With r2SCAN+rVV10, we obtain for amorphous Al69Ge14Si9B8 oxide (remark: a learned potential made the glass) a mean Born charge of Al of 2.82 e, a mean Born charge of B of 2.21 e, a mean Born charge of Ge of 3.38 e, a mean Born charge of O of -1.78 e and a mean Born charge of Si of 3.18 e.